Computed values

crystal	space group	case	functional	a-axis lattice constant [Å]	lattice parameter b [Å]	unit-cell edge length c [Å]	ρ [g/cm³]	average nearest-neighbor distance ⟨d_NN⟩ [Å]	min. Se–1NN distance [Å]
CdCu₂GeSe₂Te₂	C2	-0.8% biaxial strain parallel to (010)	hybrid DFT (HSE06)	12.83	6.055	5.940	5.831	2.490	2.401